Calculations on I substituting for Se (site 2 of 3) in Pb7S4Se3 [P1] (1 in 6) with GGA-PBEsol yield a lattice constant a of 4.280 Å, a lattice constant b of 4.280 Å, a lattice constant c of 21.22 Å, a mean distance from the doped site to its 6 nearest neighbours of 3.144 Å and a change in volume per atom of 2.136 %.

Calculations on BaRhO<sub>6</sub>I [P312] with mBEEF (remark: doubtful) yield an electron effective mass of 1.12 electron masses.